formula & case & functional & remark & result \\
\hline
O-site N near the a-Al2O3/a-InGaZnO4 interface & at a depth of 0.4 Å in amorphous Al2O3 from interface 2, with 2 Al and 2 In nearest neighbors & DFT-HSE06 & one site in one model; a metastable level; includes a wider rearrangement of the stack; this method missed its lab check; includes rebonding & vertical charge transition level above the VBM of amorphous InGaZnO4 (charge +1 → +2) 0.23 eV; Franck-Condon shift in the final state of the +1 → +2 charge transition 1.90 eV; ΔQ (+2/+1) 19.6 amu^½ Å \\
interstitial O near the interface of amorphous HfO2 on amorphous InGaZnO4 & 0.0 Å into the amorphous HfO2 from interface 1, bonded to 2 O at charge +2, bonded to 1 Ga + 1 Hf + 1 Zn at charge -2 & DFT-HSE06 & one site in one model; one charge is only metastable; includes a wider rearrangement of the stack; the defect moves or rebonds away from this site; this method missed its lab check; includes rebonding & vertical charge transition level above the VBM of amorphous InGaZnO4 (charge -1 → 0) 0.43 eV; Franck-Condon shift in the final state of the -1 → 0 charge transition 2.69 eV; ΔQ (0/-1) 7.1 amu^½ Å \\